With r2SCAN+rVV10, we obtain for the (110) surface of Pr2USe5 in Pnma (ending in Se over Se, Se, Se and 2 Pr) (remark: 4f levels left out) a direction-averaged surface stress (tensile positive) of 0.8 N/m.